First-principles data

r2SCAN+U run on tetragonal Ca₅Mg₄V₆O₂₄ (I4₁22, no. 98) finished: net magnetization = 0.00 μB/atom
hybrid DFT (HSE06) run on α-cristobalite SiO₂ (P4₁2₁2, no. 92) finished: net magnetization = 0.00 μB/atom
r2SCAN+U run on monoclinic Cs₃NiO₃ (P2₁/c, no. 14) (remark: the magnetic order is undecided) finished: net magnetization = 0.43 μB/atom
DFT (r2SCAN) run on triclinic CaSi₂B₂O₈ (P-1, no. 2) finished: net magnetization = 0.00 μB/atom
DFT (r2SCAN) run on tetragonal Ba₂Ag₃InSn₄ (P-4m2, no. 115) finished: net magnetization = 0.00 μB/atom
DFT (r2SCAN) run on Ba3MgHf6Ta2O21 (P63/mcm) finished: net magnetization = 0.00 μB/atom
DFT (r2SCAN) run on tetragonal GaP₃N₆ (I-42d, no. 122) finished: net magnetization = 0.00 μB/atom
DFT (r2SCAN) run on tetragonal PdPtSe₂ (P4₂/m, no. 84) finished: net magnetization = 0.00 μB/atom
DFT (r2SCAN) run on cubic SrNi₃Sb₃ (Pm-3, no. 200) finished: net magnetization = 0.00 μB/atom
r2SCAN+rVV10 run on hexagonal K₃LiCuSiAs₃ (P-6, no. 174) finished: net magnetization = 0.00 μB/atom
DFT (r2SCAN) run on hexagonal Cu₃In (P6₃/mmc, no. 194) finished: net magnetization = 0.00 μB/atom
DFT (r2SCAN) run on rhombohedral InAlO₃ (R3c, no. 161) finished: net magnetization = 0.00 μB/atom